Simulation summary

CdCl2-type cobalt(II) chloride, ultrathin sheet, 3-layer slab
functional: r2SCAN+rVV10
highest spin moment of any atom: 2.603 Bohr magnetons

NaIO2F2 in #63, Hg dopant on a Na site (Hg_Na), 1/4 substitution
functional: DFT-LDA
highest spin moment of any atom: 0.673 Bohr magnetons

AlCrO2Cl2 in #25
functional: r2SCAN+rVV10
highest spin moment of any atom: 2.898 Bohr magnetons

manganese selenide (MnSe) in #166
functional: r2SCAN+rVV10
highest spin moment of any atom: 4.354 Bohr magnetons